a free-standing (110) film of 6 cation layers cut from tetragonal (P42/nmc) ZrO2, indexed on a 3.6 × 3.6 × 5.2 Å cell, with 1 HF taken up on each face per 26 Å² cell; r2SCAN+rVV10 (remark: not checked against measurements; it may have no barrier to the lower form; sensitive to the arrangement of H; only metastable; the k-mesh can miss a band edge); mean ionization potential (IP) of the top and bottom surfaces: 7.73 eV; electron affinity averaged over both surfaces: 3.41 eV; calculated bandgap (counting any surface states): 4.3 eV
Pmn21-HfO2 (polar orthorhombic) as a freestanding (011) slab 4 cation layers thick, orientation given for a 3.4 × 5.1 × 3.8 Å bulk cell, uncapped, face labels follow the film's initial, as-cut polarization; HSE06 on r2SCAN+rVV10 geometries (remark: not checked against measurements; the film left that phase as it relaxed, and what it became depends on the search; the k-mesh can miss a band edge); IP of the P+ surface: 7.49 eV; E_vac − E_VBM at the negative polar surface: 7.49 eV; EA (positive polar face): 2.03 eV; electron affinity of the negative polar surface: 2.03 eV; calculated bandgap (counting any surface states): 5.5 eV
free-standing (100) slab of polar orthorhombic (Pca21) Hf0.5Zr0.5O2 with 2 cation layers, [001] polar axis, Hf and Zr on alternating atomic planes, H2O adsorbed on both surfaces at 2 per 26 Å² each; HSE06 on r2SCAN+rVV10 geometries (remark: not checked against measurements; sensitive to the arrangement of H; the k-mesh can miss a band edge); IP of the P+ surface: 7.02 eV; E_vac − E_VBM at the negative polar surface: 7.18 eV; EA (positive polar face): 1.01 eV; electron affinity of the negative polar surface: 1.17 eV; calculated bandgap (counting any surface states): 6.0 eV